First-principles data

Within DFT-r2SCAN, EuNi2P4 (#70) is found to have an electrons per atom (filled shells, Eu 5d) of 1.7, an electrons per atom (filled shells, Eu 4f) of 6.8, a band centre from the Fermi level (filled shells, Eu 4f) of -0.47 eV, an electrons per atom (filled shells, Ni 3d) of 8.9, a band centre from the Fermi level (filled shells, Ni 3d) of -2.55 eV and an electrons per atom (filled shells, P 3p) of 3.5. NSnZr2 (#166) was studied in DFT-r2SCAN, where its electrons per atom (filled shells, N 2p) equals 4.0 and its band centre from the Fermi level (filled shells, N 2p) equals -5.55 eV. C4H10N4Na2O7 (#2) was studied in r2SCAN+rVV10, where its electrons per atom (filled shells, C 2p) equals 2.7, its band centre from the valence band top (filled shells, C 2p) equals -5.54 eV, its electrons per atom (filled shells, O 2p) equals 4.7, its band centre from the valence band top (filled shells, O 2p) equals -3.69 eV, its electrons per atom (filled shells, N 2p) equals 2.6 and its band centre from the valence band top (filled shells, N 2p) equals -5.57 eV. Within DFT-r2SCAN, Hf2MgO5 (#63) is found to have an electrons per atom (filled shells, Hf 5d) of 1.7, a band centre from the valence band top (filled shells, Hf 5d) of -2.92 eV, an electrons per atom (filled shells, O 2p) of 5.1 and a band centre from the valence band top (filled shells, O 2p) of -1.92 eV. Within DFT-r2SCAN, AgBGe2O6 (#15) is found to have an electrons per atom (filled shells, Ag 4d) of 9.9, a band centre from the valence band top (filled shells, Ag 4d) of -1.31 eV, an electrons per atom (filled shells, Ge 4s) of 0.5, a band centre from the valence band top (filled shells, Ge 4s) of -9.31 eV, an electrons per atom (filled shells, Ge 4p) of 1.0 and a band centre from the valence band top (filled shells, Ge 4p) of -5.82 eV. Sc3PdC (Imma) was studied in DFT-r2SCAN, where its electrons per atom (filled shells, Sc 3d) equals 1.7, its band centre from the Fermi level (filled shells, Sc 3d) equals -2.00 eV, its electrons per atom (filled shells, Pd 4d) equals 9.3, its band centre from the Fermi level (filled shells, Pd 4d) equals -3.25 eV, its electrons per atom (filled shells, C 2p) equals 3.6 and its band centre from the Fermi level (filled shells, C 2p) equals -2.39 eV. Within DFT-r2SCAN, As8AuPt3 (#148) is found to have an electrons per atom (filled shells, Pt 5d) of 8.7, a band centre from the Fermi level (filled shells, Pt 5d) of -4.72 eV, an electrons per atom (filled shells, Au 5d) of 9.3, a band centre from the Fermi level (filled shells, Au 5d) of -6.05 eV, an electrons per atom (filled shells, As 4s) of 1.7 and a band centre from the Fermi level (filled shells, As 4s) of -11.67 eV. tetragonal KNbO3 was studied in DFT-r2SCAN, where its electrons per atom (filled shells, K 3p) equals 6.0, its band centre from the valence band top (filled shells, K 3p) equals -11.29 eV, its electrons per atom (filled shells, Nb 4d) equals 2.6, its band centre from the valence band top (filled shells, Nb 4d) equals -3.69 eV, its electrons per atom (filled shells, O 2p) equals 4.9 and its band centre from the valence band top (filled shells, O 2p) equals -2.33 eV. Within r2SCAN+U, Mn3NiO12Y4 (#2) is found to have an electrons per atom (filled shells, Y 4d) of 1.2, a band centre from the valence band top (filled shells, Y 4d) of -4.40 eV, an electrons per atom (filled shells, Ni 3d) of 8.2, a band centre from the valence band top (filled shells, Ni 3d) of -4.07 eV, an electrons per atom (filled shells, Mn 3d) of 4.9 and a band centre from the valence band top (filled shells, Mn 3d) of -4.54 eV. Within r2SCAN+rVV10, InKSe3Zn (#11) is found to have an electrons per atom (filled shells, K 3p) of 6.0, a band centre from the valence band top (filled shells, K 3p) of -13.42 eV, an electrons per atom (filled shells, Zn 3d) of 10, a band centre from the valence band top (filled shells, Zn 3d) of -6.32 eV, an electrons per atom (filled shells, In 5s) of 1.0 and a band centre from the valence band top (filled shells, In 5s) of -5.42 eV. B6Fe2La5 (#166) was studied in DFT-r2SCAN, where its electrons per atom (filled shells, La 5d) equals 2.3, its band centre from the Fermi level (filled shells, La 5d) equals -1.78 eV, its electrons per atom (filled shells, La 4f) equals 0.2, its band centre from the Fermi level (filled shells, La 4f) equals -1.40 eV, its electrons per atom (filled shells, Fe 3d) equals 6.7 and its band centre from the Fermi level (filled shells, Fe 3d) equals -2.32 eV. C14H14FNO2 (P-1) was studied in r2SCAN+rVV10, where its electrons per atom (filled shells, N 2p) equals 3.6, its band centre from the valence band top (filled shells, N 2p) equals -5.99 eV, its electrons per atom (filled shells, F 2p) equals 5.3 and its band centre from the valence band top (filled shells, F 2p) equals -5.55 eV. BrHIRb (#6) was studied in r2SCAN+rVV10, where its electrons per atom (filled shells, Br 4p) equals 5.4 and its band centre from the valence band top (filled shells, Br 4p) equals -2.04 eV. Within DFT-r2SCAN, Mg2Ni (#140) is found to have an electrons per atom (filled shells, Ni 3d) of 9.1 and a band centre from the Fermi level (filled shells, Ni 3d) of -1.56 eV. Within DFT-r2SCAN, CaMn2O5S2Sr3 (#119) is found to have an electrons per atom (filled shells, Mn 3d) of 5.0, a band centre from the valence band top (filled shells, Mn 3d) of -2.94 eV, an electrons per atom (filled shells, O 2p) of 5.2, a band centre from the valence band top (filled shells, O 2p) of -3.32 eV, an electrons per atom (filled shells, S 3p) of 5.4 and a band centre from the valence band top (filled shells, S 3p) of -1.99 eV. Within DFT-r2SCAN, Tl2Mn3S6 (C2/m) is found to have an electrons per atom (filled shells, Tl 6s) of 1.8, a band centre from the Fermi level (filled shells, Tl 6s) of -5.16 eV, an electrons per atom (filled shells, Tl 6p) of 1.0, an electrons per atom (filled shells, Mn 3d) of 5.2, a band centre from the Fermi level (filled shells, Mn 3d) of -3.77 eV and an electrons per atom (filled shells, S 3p) of 4.7. Within r2SCAN+U, Cr3Li2O8W (#9) is found to have an electrons per atom (filled shells, Cr 3d) of 4.1, a band centre from the valence band top (filled shells, Cr 3d) of -2.93 eV, an electrons per atom (filled shells, W 5d) of 3.2, a band centre from the valence band top (filled shells, W 5d) of -5.24 eV, an electrons per atom (filled shells, O 2p) of 5.0 and a band centre from the valence band top (filled shells, O 2p) of -4.43 eV. Within DFT-r2SCAN, CaPdSr2 (#63) is found to have an electrons per atom (filled shells, Pd 4d) of 9.7 and a band centre from the Fermi level (filled shells, Pd 4d) of -2.90 eV. Ge3NiSm (#65) was studied in DFT-r2SCAN, where its electrons per atom (filled shells, Ge 4p) equals 2.8 and its band centre from the Fermi level (filled shells, Ge 4p) equals -3.55 eV. La2NbIr3Ge4 (P-4m2) was studied in DFT-r2SCAN, where its electrons per atom (filled shells, La 5d) equals 2.1, its band centre from the Fermi level (filled shells, La 5d) equals -2.79 eV, its electrons per atom (filled shells, La 4f) equals 0.2, its band centre from the Fermi level (filled shells, La 4f) equals -1.72 eV, its electrons per atom (filled shells, Nb 4d) equals 4.2 and its band centre from the Fermi level (filled shells, Nb 4d) equals -2.22 eV. Cs3EuF7 (#8) was studied in DFT-r2SCAN, where its electrons per atom (filled shells, F 2p) equals 5.6 and its band centre from the valence band top (filled shells, F 2p) equals -1.21 eV. Bi3TeY4 (#139) was studied in r2SCAN+rVV10, where its electrons per atom (filled shells, Y 4d) equals 2.0, its electrons per atom (filled shells, Bi 6s) equals 1.6, its band centre from the Fermi level (filled shells, Bi 6s) equals -11.39 eV, its electrons per atom (filled shells, Bi 6p) equals 3.9, its band centre from the Fermi level (filled shells, Bi 6p) equals -2.83 eV and its electrons per atom (filled shells, Te 5s) equals 1.6. Ir2Ni15Y2 (#166) was studied in DFT-r2SCAN, where its electrons per atom (filled shells, Y 4d) equals 2.2, its band centre from the Fermi level (filled shells, Y 4d) equals -2.81 eV, its electrons per atom (filled shells, Ni 3d) equals 8.8, its band centre from the Fermi level (filled shells, Ni 3d) equals -2.17 eV, its electrons per atom (filled shells, Ir 5d) equals 8.0 and its band centre from the Fermi level (filled shells, Ir 5d) equals -3.60 eV. La3N6Th2U (#12) was studied in DFT-r2SCAN, where its electrons per atom (filled shells, N 2p) equals 3.9 and its band centre from the Fermi level (filled shells, N 2p) equals -3.32 eV. K4MoO12U3 (#139) was studied in r2SCAN+U, where its electrons per atom (filled shells, Mo 4d) equals 4.0, its band centre from the valence band top (filled shells, Mo 4d) equals -2.42 eV, its electrons per atom (filled shells, O 2p) equals 4.7 and its band centre from the valence band top (filled shells, O 2p) equals -3.12 eV. Within DFT-r2SCAN, Pt5Ta3 (#123) is found to have an electrons per atom (filled shells, Ta 5d) of 3.8, a band centre from the Fermi level (filled shells, Ta 5d) of -3.50 eV, an electrons per atom (filled shells, Pt 5d) of 8.8 and a band centre from the Fermi level (filled shells, Pt 5d) of -4.12 eV. Within DFT-r2SCAN, GaGe2NiSr (#119) is found to have an electrons per atom (filled shells, Ni 3d) of 9.0, a band centre from the Fermi level (filled shells, Ni 3d) of -1.66 eV, an electrons per atom (filled shells, Ga 4s) of 1.0, a band centre from the Fermi level (filled shells, Ga 4s) of -7.84 eV, an electrons per atom (filled shells, Ga 4p) of 2.3 and a band centre from the Fermi level (filled shells, Ga 4p) of -4.72 eV. AmLi3O4 (#139) was studied in DFT-r2SCAN, where its electrons per atom (filled shells, Am 6d) equals 1.6, its band centre from the valence band top (filled shells, Am 6d) equals -3.83 eV, its electrons per atom (filled shells, Am 5f) equals 5.9, its band centre from the valence band top (filled shells, Am 5f) equals -1.39 eV, its electrons per atom (filled shells, O 2p) equals 4.8 and its band centre from the valence band top (filled shells, O 2p) equals -2.76 eV. Al2CoHf2Ir2Mg (#115) was studied in DFT-r2SCAN, where its electrons per atom (filled shells, Al 3p) equals 2.6 and its band centre from the Fermi level (filled shells, Al 3p) equals -3.38 eV. Within DFT-r2SCAN, Ag2Ni4Si7 (#12) is found to have an electrons per atom (filled shells, Ni 3d) of 8.9, a band centre from the Fermi level (filled shells, Ni 3d) of -3.30 eV, an electrons per atom (filled shells, Ag 4d) of 9.7, a band centre from the Fermi level (filled shells, Ag 4d) of -5.43 eV, an electrons per atom (filled shells, Si 3p) of 2.9 and a band centre from the Fermi level (filled shells, Si 3p) of -4.64 eV. Within DFT-r2SCAN, Th7Fe3 (P63mc) is found to have an electrons per atom (filled shells, Th 6d) of 2.9, a band centre from the Fermi level (filled shells, Th 6d) of -1.79 eV, an electrons per atom (filled shells, Th 5f) of 0.5, a band centre from the Fermi level (filled shells, Th 5f) of -1.16 eV, an electrons per atom (filled shells, Fe 3d) of 6.9 and a band centre from the Fermi level (filled shells, Fe 3d) of -1.61 eV. Within DFT-r2SCAN, Rh2Se3 (#163) is found to have an electrons per atom (filled shells, Rh 4d) of 8.0, a band centre from the Fermi level (filled shells, Rh 4d) of -2.66 eV, an electrons per atom (filled shells, Se 4p) of 4.3 and a band centre from the Fermi level (filled shells, Se 4p) of -3.75 eV.